First-principles data

When rhombohedral Pt3CoIr4Sr8 (R3m) is calculated with PBEsol+SOC, the calculated band gap is 0.00 eV.
When tetragonal Ce2S2Te (I4/mmm) is calculated with r²SCAN+SOC, the density of states within about 0.2 eV of the Fermi level is 0.938 states/eV per atom, the largest spin moment on one atom is 0.951 μB and the largest orbital moment on one atom, in size is 0.093 μB.
We ran DFT-PBEsol on tetragonal NaRb2SbO4 (I-4) and found that its volume is 19.7 Å³/atom.
When BaPtSi (P213) is calculated with LAK (remark: doubtful: it includes the strain energy of another functional's geometry), the energy of formation is -1.03 eV/atom.
When C16H10ZnN4O2 (P-1) is calculated with rVV10, the lowest optical phonon at the zone centre (negative if imaginary) is -98.91 cm⁻¹.
We ran hybrid DFT (HSE06) on monoclinic Cd2Ag3PO6 (C2/m) and found that its calculated smallest direct gap is 1.629 eV.
We ran SCAN on orthorhombic ZrCu2Cs2Te4 (C222) and found that its calculated smallest direct gap is 1.881 eV.
When Ge5SSe3Te (I4mm) is calculated with mBEEF, the hole mass (harmonic mean over directions) is 0.120 m_e.
When AgSnSb (P3m1) (+1% biaxial strain in the (0001) plane, other dimensions held) is calculated with vdW-DF-C09 (remark: doubtful: it relaxed to a cell whose proportions differ from the given one's by over 8%), the calculated band gap is 0.00 eV.
When monoclinic C26H16O2 (P2_1/c) (at 1.5 GPa) is calculated with r²SCAN+D3(BJ), the hole mass (harmonic mean over directions) is 1.517 m_e.
We ran r²SCAN+D3(BJ) on orthorhombic N (C222_1) (remark: doubtful: two programs disagree under rev-vdW-DF2) and found that its volume is 19.5 Å³/atom.
We ran DFT (r2SCAN) on orthorhombic H4Hg2N2BrCl (Pmm2) (+2.4% biaxial strain in the (001) plane) and found that its mean electron mass is 0.50 m_e.
When orthorhombic BeCd3S2Te2 (Pmm2) is calculated with PET-MAD-S 1.6 (machine-learned potential), the bulk modulus is 52 GPa.
We ran DFT (r2SCAN) on monoclinic SnRh10Ge5 (Pm) (+1.5% biaxial strain in the (001) plane) and found that its volume is 14.6 Å³/atom.
We ran rev-vdW-DF2 on W2SnS6 (P3m1) and found that its density of states within about 0.2 eV of the Fermi level is 0.085 states/eV per atom.
When ScPt2Cd (P4/mmm) is calculated with DFT (r2SCAN), the density of states within about 0.2 eV of the Fermi level is 0.269 states/eV per atom, the mean Fermi velocity is 7.864 10⁵ m/s, the shear modulus (Hill average) is 50.03 GPa, the Young's modulus (Hill average) is 135.3 GPa, the elastic constant C11 is 186.8 GPa and the elastic constant C12 is 158.0 GPa.